Formula & Space group & Case & Functional & Result \\
\hline
BaCu2O2 & I4_1/amd & - & DFT-r2SCAN & Frohlich binding (hole) 88 meV; Frohlich binding (electron) 44 meV \\
InGaAs2 & I-42d & Ga 2p3/2 core level & DFT-HSE06 & binding energy from the valence band top 1113.67 eV \\